First-principles data

When CsH4F5 (Fdd2) is calculated with r2SCAN, the calculated band gap is 8.28 eV.
When YSbO4 (P2/c) is calculated with HSE06, the calculated band gap is 4.61 eV.
When Fe2In3Ga3S12 (P63) is calculated with r2SCAN, the calculated band gap is 0.00 eV.
We ran r2SCAN on NaBaAlH6 (F-43m) and found that its calculated band gap is 3.30 eV.
We ran HSE06 on RbBaCuC4 (R3m) and found that its calculated band gap is 4.19 eV.
We ran HSE06 on BiCuS2 (Cmc21) and found that its calculated band gap is 1.33 eV. As measured, BiCuS2 (Pnma) has a band gap of 1.65 eV (approximate value).
We ran PBE on Cs2NaAlBi2 (Ibam) and found that its calculated band gap is 0.49 eV.
When orthorhombic perovskite CsCaI3 is calculated with HSE06, the calculated band gap is 5.12 eV.
When MnVF5 (C2/c) is calculated with PBE, the calculated band gap is 0.39 eV.
We ran PBEsol on TiH (I-4m2) and found that its calculated band gap is 0.00 eV.
When BF3 (Cmcm) is calculated with optB86b-vdW, the calculated band gap is 8.12 eV.
When MgS (P42/mnm) is calculated with r²SCANh, the calculated band gap is 4.66 eV.
When Li4NCl (R-3m) is calculated with HSE06, the calculated band gap is 2.84 eV.
When CsFeSe2 (Immm) is calculated with PBE, the calculated band gap is 0.66 eV.
We ran PBE on Pa2Au (R-3m) and found that its calculated band gap is 0.00 eV.
We ran r2SCAN on KAuO2 (I41/a) and found that its calculated band gap is 1.62 eV.